Q: What does LDA give for moncheite (PtTe2) (remark: doubtful)?
A: The mean density of states in a window of roughly ±0.4 eV centred on EF is 0.386 states/eV per atom.